r2SCAN+rVV10 predicts that CsTl3Te4 in I422 has a formation energy per atom of -0.46 eV per atom.
r²SCAN gives Mo₂WB₂ in #65 a formation energy per atom of -0.37 eV per atom.
r2SCAN+rVV10 predicts that half-Heusler CaLiP has a formation energy per atom of -1.10 eV per atom.
GGA-PBE gives Be₂Zr in #227 a formation energy per atom of -0.08 eV per atom.
r2SCAN+U predicts that RuCoSr₂O₆ in #36 has a formation energy per atom of -2.11 eV per atom.
r²SCAN predicts that ZnSrO₂ in #122 has a formation energy per atom of -2.23 eV per atom.
r²SCAN predicts that Ca₅Pd₉B₂Bi₂ in #187 has a formation energy per atom of -0.68 eV per atom.
r²SCAN gives NiZn₃S₄ in #160 a formation energy per atom of -0.81 eV per atom.
r2SCAN+rVV10 predicts that K₂MgC₂O₆ in #186 has a formation energy per atom of -2.08 eV per atom.
r²SCAN gives V₃Nb₃O₁₃ in #8 a formation energy per atom of -2.77 eV per atom.
r²SCAN gives RhLi₂O₃ in #12 a formation energy per atom of -1.59 eV per atom.
GGA-PBE predicts that Zn₅Ca₄Li₃ in #187 has a formation energy per atom of -0.19 eV per atom.